Simulation summary

| Compound | Space group | Theory | E_hull [meV/atom] | E_coh [eV atom⁻¹] | Calculated density [g/cm³] |
|---|---|---|---|---|---|
| ScAlCr2S6 | R3 | r²SCAN | 68 | 4.56 | 3.38 |
| Rb3SBr | Pnma | r2SCAN+rVV10 | 34 | 2.91 | 3.22 |